First-principles data

MoO2I2* on NH-precovered Mo(110), 10.7 NH nm⁻², lateral cell area: 1.12 nm² by rev-vdW-DF2 (remark: the layer rearranges into a higher form than its reference, and a lower one may exist) -> shortest bond from adsorbate Mo to surface Mo 2.70 Å, shortest I–Mo bond length between adsorbate and surface 2.90 Å, shortest O–Mo bond length between adsorbate and surface 2.03 Å, max. Mo-I bond length (adsorbate) 2.99 Å, max. Mo-O bond length (adsorbate) 2.11 Å